DFT results

According to r²SCAN-D4/SMD//B3LYP-D4, the aqueous cleavage of the Sn-O bond of Sn(OH)3-OSn(OH)2CH3 (a cluster model of a tin-oxo resist) by OH⁻ (3 further explicit waters, etchant at 1 mol/L, hydrolysis) (remark: this method missed its lab check; the metal has fewer neighbors than in many solids, so may react far more easily than its film; the metal may hold too few waters; ωB97M-V's barriers on metals are below measured ones; forms with a further bridge, which can be much lower, were left out) has an overall free-energy barrier ΔG‡ (25 °C, largest climb from the reactants or any earlier minimum) of 26.7 kJ mol⁻¹ and a log10 of the per-bond transition state theory rate in s⁻¹ at 25 °C in 1 M etchant of 8.1.